With SCAN, we obtain for KLa2NaO12Ti4 (Imm2) (remark: doubtful: it includes the strain energy of another functional's geometry) a mixing energy relative to KLaTi2O6 and NaLaTi2O6 in the Amm2 structure of 0.635 meV per atom.